{"compound": "MgSc2SiN4", "space_group": "I-42m", "method": "MACE-MPA-0 (machine-learned potential)", "formation energy [eV per atom]": -1.36}
{"compound": "SnHfO4", "space_group": "Pmn21", "method": "PET-OMat-S (machine-learned potential)", "volume [Å³ per atom]": 12.7}